With r2SCAN, we obtain for a single O atom inserted into amorphous Ti60Ni40 (mean over cells, most stable site half filled in equilibrium with ideal triplet O2 gas) (remark: not checked against measurements; a learned potential made the glass) a log10 of the gas pressure in bar (25 °C) of -188.9, a log10 of the gas pressure in bar (100 °C) of -149.0 and a log10 of the gas pressure in bar (400 °C) of -78.5.
With PBEsol on rescaled r²SCAN geometries, we obtain for a single S atom inserted into amorphous W2N (mean over cells, most stable site half filled in equilibrium with ideal triplet S2 gas) (remark: not checked against measurements; a site's energy may be too low, if the glass itself settled; a cell of the glass isn't fully settled; a most stable site has a host atom moved to another place, and a lower one may have been missed; the glass itself settled at a site, which makes this unsure; a learned potential made the glass) a log10 of the gas pressure in bar (25 °C) of -60.1, a log10 of the gas pressure in bar (100 °C) of -45.9 and a log10 of the gas pressure in bar (400 °C) of -20.9.
Calculations on a single O atom inserted into amorphous Ni60Nb40 (mean over cells, most stable site half filled in equilibrium with ideal triplet O2 gas) with r2SCAN (remark: not checked against measurements; a most stable site has a host atom moved to another place, and a lower one may have been missed; a learned potential made the glass) yield a log10 of the gas pressure in bar (25 °C) of -112.4, a log10 of the gas pressure in bar (100 °C) of -88.0 and a log10 of the gas pressure in bar (400 °C) of -44.8.
Calculations on a single F atom inserted into amorphous Ir45Ta55 (mean over cells, most stable site half filled in equilibrium with ideal F2 gas) with PBEsol on rescaled r²SCAN geometries (remark: not checked against measurements; a site's energy may be too low, if the glass itself settled; a most stable site has a host atom moved to another place, and a lower one may have been missed; the search's rougher settings may have chosen the wrong site or path; a learned potential made the glass) yield a log10 of the gas pressure in bar (25 °C) of -80.5, a log10 of the gas pressure in bar (100 °C) of -62.5 and a log10 of the gas pressure in bar (400 °C) of -30.8.